Calculated properties

Within LDA, Si5CSn4 (space group R3m, no. 160) (biaxially strained by +1% in the (11-20) plane, cell otherwise fixed) is found to have a density of states within about 0.2 eV of the Fermi energy of 0.083 states/eV per atom.